DFT results

Task: estimate the r²SCAN+U result for Mn₃O₅ in P1̄.
Answer: energy of formation -1.93 eV per atom

Q: What does r²SCAN+rVV10 give for Cs₅U₂S₄ICl₈ in Immm?
A: The density is 4.16 g/cm³, the energy above competing phases is -5 meV/atom and the cohesive energy is 4.01 eV/atom.

Task: estimate the r²SCAN+U result for Rb₆V₁₁O₂₈ in P1.
Answer: density 3.61 g/cm³ and energy above competing phases 38 meV/atom

Q: What does r2SCAN meta-GGA give for BaIn₂O₄ in Fd3̄m?
A: The energy of formation is -2.10 eV per atom.

Q: What does r2SCAN meta-GGA give for BaPbNi₂O₆ in P312?
A: The computed band gap is 0.97 eV.

Task: estimate the GGA-PBE result for Rb₂LaIO₆ in Fm3̄m.
Answer: energy of formation -1.63 eV per atom

Task: estimate the r2SCAN meta-GGA result for NaMgN in P4/nmm.
Answer: energy of formation -0.45 eV per atom

Task: estimate the GGA-PBE result for FeS₁₆ in P4̄.
Answer: density 0.96 g/cm³, energy above competing phases 99 meV/atom and cohesive energy 3.16 eV/atom